DFT results

Within TASK, an O vacancy near the interface of amorphous HfO2 on amorphous In2O3 (0.6 Å into the amorphous In2O3 from interface 1) (remark: one site in one model; the glass itself may hold the carrier; a lower structure may be missing; the same calculation in HSE06 missed its lab check) is found to have a (+2/0) charge transition level above the a-In2O3 VBM of 1.64 eV.